DFT results

| formula | space group | method | result |
|---|---|---|---|
| C40 vanadium digermanide | P6422, No. 181 | r²SCAN | ħω_p 2.78 eV; √⟨v_F²⟩ 3.45 ×10⁵ m/s; λ × ρ_0 26.1 ×10⁻¹⁶ Ω m²; lowest plasma frequency ω_p 2.64 eV; largest principal value of ω_p 3.03 eV; electrical resistivity times electron mean free path (ρ·λ) for transport along the best axis 23.9 ×10⁻¹⁶ Ω m² |
| Ba3Gd4O9 | R32, No. 155 | r²SCAN | B/G 2.39; longitudinal sound velocity 4.88 km/s; sound velocity v_T (shear mode) 2.53 km/s; average sound velocity 2.83 km/s; T_D 323 K; minimum lattice contribution to the thermal conductivity 0.81 W m-1 K-1 |